Calculated properties

crystal & system & method & remark & result \\
\hline
wurtzite zinc oxide & Cu_Zn–Al_Zn complex, charge 0, C1 symmetry, local vibrational mode: the 7th highest of 7, in a phonon gap & r2SCAN & the structure may be metastable in r2SCAN & angle of the motion from the c axis (for the defect's Al) 4 degrees \\
wurtzite gallium nitride & Si_Ga–Cd_Ga complex, charge 0, C1 symmetry, local vibrational mode: the 8th highest of 10 found about its light atoms, in a phonon gap & r2SCAN & the defect has a further local mode, which wasn't calculated & angle of the motion from the c axis (for the defect's Si) 71 degrees \\